First-principles data

1. the gas-phase protolysis SnCl4 + HI → SnCl3I + HCl: ωB97M-V//ωB97X-D3(BJ) (remark: this method missed its lab check on activation energies) singlet TS enthalpy relative to isolated reactants (T = 298 K) 79.4 kJ/mol
2. gas-phase reaction ZnMe(OEt) → ZnHMe + MeCHO: CCSD(T)//PBE0-D3(BJ) (remark: not checked against measurements) ΔH^‡(298 K), single step 142.9 kJ/mol
3. gas-phase reaction InMe2(NHiPr) → InMe2(NH2) + propene: ωB97M-V//PBE0-D3(BJ) (remark: not checked against measurements) ΔH^‡(298 K), single step 270.9 kJ/mol, Δ‡G (one step, 298 K, 1 bar) 270 kJ/mol, Δ‡G (one step, 500 K, 1 bar) 270 kJ/mol, Δ‡G (one step, 700 K, 1 bar) 269 kJ/mol
4. gas-phase reaction BCl2(NiPr2) → BHCl2 + iPrN=CMe2: r2SCAN-D4//PBE0-D3(BJ) (remark: not checked against measurements) ΔH^‡(298 K), single step 192.6 kJ/mol
5. the gas-phase ligand exchange SiH3N(CH3)2 + Zn(C2H5)2 → SiH2(CH2CH3)(N(CH3)2) + ZnH(C2H5): PW6B95-D3(BJ)//ωB97X-D3(BJ) (remark: not checked against measurements) singlet TS enthalpy relative to isolated reactants (T = 298 K) 76.8 kJ/mol
6. the gas-phase reaction Al(Me-amd)(CH3)2 → Al(CH3)3 + CH3NCNCH3, Me-amd: N,N'-dimethylacetamidinate: optB88-vdW//PBE0-D3(BJ) (remark: the same calculation in ωB97M-V missed its lab check on main-group barriers; the saddle lies below the separated products; a bond opens before this saddle, over an unknown barrier) ΔH‡_298 (single step) 223.6 kJ/mol
7. gas-phase reaction ZrCp2(NMe2)2 → ZrCp2H(NMe2) + MeN=CH2: ωB97M(2)//PBE0-D3(BJ) (remark: not checked against measurements) ΔH^‡(298 K), single step 201.9 kJ/mol
8. gas-phase reaction SiMeCl3 + H2O → SiMeCl2(OH) + HCl: ωB97M-V//PBE0-D3(BJ) (remark: not checked against measurements; the barrier from the reactants' complex may be much higher) one-step activation enthalpy at 298 K relative to the separated reactants 74.4 kJ/mol, single-step Gibbs energy of the transition state relative to separated reactants at 298 K and 1 bar 118 kJ/mol, single-step Gibbs energy of the transition state relative to separated reactants at 500 K and 1 bar 149 kJ/mol, single-step Gibbs energy of the transition state relative to separated reactants at 700 K and 1 bar 179 kJ/mol